[PET-OMAD-S+D3(BJ) (machine-learned potential)] HfSSe (P3m1), under biaxial strain of +2% in the (0001) plane (remark: without LO-TO splitting): highest optical phonon frequency at Γ = 312 1/cm